Calculated properties

With GGA-PBEsol, we obtain for Ag2YGaGeO6 (No. 5) (under 1.5 GPa) an atomic volume of 14 Å3/atom.